formula & space group & method & mean atomic volume [Å3/atom] \\
\hline
Te₂As₂S & No. 12 & PBE+D3(BJ) & 24.7 \\